{"formula": "monoclinic Gd2O3", "sg": "C2/m", "case": "Eu substituting for Gd (site 2 of 3), 1 in 12", "xc": "PBEsol", "lattice constant a [Å]": 13.97, "lattice constant b [Å]": 3.547, "lattice constant c [Å]": 8.698, "mean distance from the doped site to its 7 nearest neighbours [Å]": 2.396, "change in volume per atom [%]": 0.156}
{"formula": "cubic Ba2CdReO6", "sg": "Fm-3m", "case": "lutetium atom occupying a barium lattice site, substituted fraction x = 1/8", "xc": "r2SCAN", "lattice constant a [Å]": 8.291, "mean distance from the doped site to its 12 nearest neighbours [Å]": 2.765, "change in volume per atom [%]": -1.698}
{"formula": "MnFeAs", "sg": "F-43m", "xc": "PBEsol", "lattice constant a [Å]": 5.421, "density [g/cm³]": 7.743, "mean distance to the nearest neighbour [Å]": 2.347, "shortest distance between two atoms [Å]": 2.347}
{"formula": "alpha-AgGaO2", "sg": "R-3m", "case": "Ru substituting for Ga, 1 in 7", "xc": "r2SCAN", "lattice constant a [Å]": 3.013, "lattice constant c [Å]": 18.60, "mean distance from the doped site to its 6 nearest neighbours [Å]": 2.056, "change in volume per atom [%]": 1.326}
{"formula": "Li3BaNb4O12", "sg": "Im-3", "case": "Ga substituting for Li, 1 in 6", "xc": "r2SCAN", "lattice constant a [Å]": 7.800, "mean distance from the doped site to its 4 nearest neighbours [Å]": 2.425, "change in volume per atom [%]": 3.114}
{"formula": "tetragonal Mg4NbRh5", "sg": "P4/mmm", "xc": "r2SCAN", "lattice constant a [Å]": 3.137, "lattice constant c [Å]": 15.38, "density [g/cm³]": 7.731, "mean distance to the nearest neighbour [Å]": 2.663, "shortest distance between two atoms [Å]": 2.641}
{"formula": "tetragonal Sc12GaAl3", "sg": "P4/mmm", "case": "manganese atom occupying a scandium lattice site (site 3 of 5), substituted fraction x = 1/24", "xc": "PBEsol", "lattice constant a [Å]": 4.350, "lattice constant c [Å]": 17.23, "mean distance from the doped site to its 12 nearest neighbours [Å]": 2.976, "change in volume per atom [%]": -1.763}
{"formula": "monoclinic CaMg5Ga2", "sg": "C2/m", "xc": "PBEsol", "lattice constant a [Å]": 9.339, "lattice constant b [Å]": 10.48, "lattice constant c [Å]": 4.116, "density [g/cm³]": 2.764, "mean distance to the nearest neighbour [Å]": 2.807, "mean distance from Ga to its 9 nearest neighbours [Å]": 2.900}